DFT results

| formula | case | functional | remark | reaction energy (from the separated reactants to the adsorbed products) [eV] |
|---|---|---|---|---|
| wurtzite CoO(0001) with 5.7 bridging OH per nm² (a model of native cobalt oxide) | reaction MoCl5 → MoCl4* + Cl* at a full inhibitor layer of 3-hexyne (bound by hexyne + H* → C6H11*; 2.8 per nm²), less one molecule per cell,, surface cell area 1.40 nm² | HSE06-D3(BJ)//r2SCAN+rVV10 | not checked against measurements; a surface atom is drawn up, over an unknown barrier | -3.36 |